DFT results

Calculations on a neutral V vacancy (site 1 of 2) in HfNb3V2N6 in P3m1 (48-atom cell, from the pure elements) with rMS-RPBEl (remark: doubtful: it includes the strain energy of another functional's geometry) yield an E_form of 3.05 eV. With r²SCAN, we obtain for a neutral strontium antisite on the calcium site in SrCaPt in F-43m, No. 216 (relative to the pure elements, supercell of 48 atoms) an E_form of 0.06 eV. Calculations on neutral interstitial lithium in KBaVF6 in P3m1, No. 156 (relative to the pure elements, supercell of 27 atoms) with GGA-PBEsol yield an E_form of -1.25 eV. Calculations on a neutral sulfur-site vacancy (site 4 of 7) in ordered TiMoS3.5Te0.5 in P3m1, No. 156 (relative to the pure elements, supercell of 36 atoms) with MACE-MPA-0 (machine-learned potential) (remark: doubtful: it includes the strain energy of another functional's geometry) yield an E_form of 2.47 eV. Calculations on a neutral Na-on-K antisite (next to 4 As, 4 K and 3 Na) in RbK3Na2As2 in P3m1 (32-atom cell, from the pure elements) with PET-OMat-S (machine-learned potential) yield an E_form of 0.07 eV. With GGA-PBEsol, we obtain for a neutral P vacancy in Mg2Fe3P in R-3m (24-atom cell, from the pure elements) (remark: not the ground state) an E_form of 4.32 eV. With GGA-PBEsol, we obtain for a neutral arsenic-site vacancy in Cs2Sr2AsBi in P4mm, No. 99 (relative to the pure elements, supercell of 24 atoms) an E_form of 3.39 eV. With PBEsol+D3, we obtain for a neutral tellurium-site vacancy (next to 3 In) in a sheet of InSbSeTe2 (relative to the pure elements, supercell of 35 atoms) (remark: doubtful: it includes the strain energy of another functional's geometry) an E_form of 1.25 eV.